{"formula": "LiCoGaF6", "sg": "P42nm, No. 102", "xc": "r2SCAN+U", "electron DOS effective mass [m0]": 45, "effective conduction band density of states (300 K) [cm^-3]": 7.6e+21, "gap to the next-higher conduction band in the same spin channel [eV]": 0.00, "effective hole mass for density of states calculations [m0]": 33, "effective density of states for holes at room temperature [cm^-3]": 4.7e+21, "spacing between the uppermost valence band and the next one of like spin [eV]": 0.00}
{"formula": "MnAsO4", "sg": "Pnma, No. 62", "xc": "r2SCAN+U", "remark": "Some of its fitted couplings may be false, so none of these values can be relied on", "AFM–PM transition temperature TN [K]": 18, "mean-field critical temperature [K]": 27, "ΘCW [K]": -26, "bandwidth of spin-wave excitations [meV]": 4.7, "spin-wave velocity along the fastest direction [km s⁻¹]": 1.7, "minimum magnon velocity v_min [km s⁻¹]": 0.49}
{"formula": "GeSb2Te4", "sg": "R3m", "xc": "r2SCAN+rVV10", "shear modulus of elasticity [GPa]": 18.1, "Young's modulus [GPa]": 45.6, "Poisson's ratio σ": 0.26, "density [g/cm^3]": 6.23, "bulk modulus under hydrostatic loading [GPa]": 30.5, "universal anisotropy index (5G_V/GR + KV/KR − 6)": 0.74, "measured": "GeSb2Te4 (stable, layered, R-3m): density = 6.467 g/cm³ (calculated from lattice parameters)"}
{"formula": "Ba4SrAl5Sn", "sg": "P-6m2, No. 187", "xc": "DFT (r2SCAN)", "incompressibility [GPa]": 33}
{"formula": "C30H22", "sg": "P-1", "xc": "r2SCAN+rVV10", "bulk-to-shear modulus ratio": 2.62, "longitudinal sound velocity vL [km s⁻¹]": 3.51, "shear wave velocity [km s⁻¹]": 1.76, "average elastic wave velocity vm [km s⁻¹]": 1.98, "ΘD [K]": 280, "minimum phonon thermal conductivity [W/mK]": 0.89}
{"formula": "Cs2NiFe(CN)6", "sg": "Fm-3m, No. 225", "xc": "DFT (r2SCAN)", "average volume per atom [Å3/atom]": 17}
{"formula": "Nb2MnAl3", "sg": "P63/mmc, No. 194", "xc": "DFT (r2SCAN)", "incompressibility [GPa]": 147}
{"formula": "NaBa2Nb5O15", "sg": "P4bm", "xc": "hybrid DFT (HSE06)", "computed minimum vertical gap between the valence and conduction bands [eV]": 4.06, "computed band gap with SOC [eV]": 4.01, "measured": "NaBa2Nb5O15 (Cmm2): smallest direct gap = 3.65 eV (single crystal, undoped polydomain crystal, grown from Na-poor composition, optical absorption), band gap = 3.47 eV (single crystal, indirect, undoped polydomain crystal, grown from Na-poor composition, optical absorption)"}
{"formula": "SrPd11Si", "sg": "C2/m, No. 12", "xc": "DFT (r2SCAN)", "n(Pd 4d) per atom summed over filled states": 9.4, "Pd 4d-band center vs. EF (occupied states) [eV]": -2.49, "n(Si 3p) per atom summed over filled states": 2.5, "Si 3p-band center vs. EF (occupied states) [eV]": -4.34}
{"formula": "AgZnIn2", "sg": "Amm2, No. 38", "xc": "DFT (r2SCAN)", "absorptive part of the interband relative permittivity at 3 eV": 6.4, "absorptive part of the interband relative permittivity at 5 eV": 1.5}
{"formula": "PdInGa2", "sg": "Cmcm, No. 63", "xc": "DFT (r2SCAN)", "density of states at the Fermi level [per eV per atom]": 0.25}
{"formula": "CeTcPH", "sg": "P4/nmm", "xc": "DFT (r2SCAN)", "CIE 1976 lightness": 73, "a* coordinate in CIELAB color space": -1, "b* value": 7, "CIELAB chroma C*": 7}
{"formula": "Ti3MnC2As2", "sg": "P3m1, No. 156", "xc": "DFT (r2SCAN)", "shear modulus of elasticity [GPa]": 99.7, "Young's modulus [GPa]": 250, "Poisson's ratio σ": 0.25, "density [g/cm^3]": 6.05, "bulk modulus under hydrostatic loading [GPa]": 167, "universal anisotropy index (5G_V/GR + KV/KR − 6)": 0.71}
{"formula": "CaAl2Si2", "sg": "P63/mmc", "xc": "DFT (r2SCAN)", "shear modulus of elasticity [GPa]": 36.0, "Young's modulus [GPa]": 91.2, "Poisson's ratio σ": 0.27, "density [g/cm^3]": 2.36, "bulk modulus under hydrostatic loading [GPa]": 63.9, "universal anisotropy index (5G_V/GR + KV/KR − 6)": 0.39}
{"formula": "Ba6Sn2P", "sg": "P21/c, No. 14", "xc": "DFT (r2SCAN)", "Sn-site Vzz [×10²¹ V/m²]": 4.01, "tin electric field gradient (EFG) asymmetry parameter": 1, "P-site Vzz [×10²¹ V/m²]": -1.08, "phosphorus electric field gradient (EFG) asymmetry parameter": 0.70}
{"formula": "La5Mg4Al", "sg": "P4/mmm, No. 123", "xc": "DFT (r2SCAN)", "Al-site Vzz [×10²¹ V/m²]": -1.26, "aluminum electric field gradient (EFG) asymmetry parameter": 0.00, "magnitude of CQ(Al) [MHz]": 4.45, "maximum aluminum nuclear quadrupole resonance (NQR) frequency [MHz]": 1.34}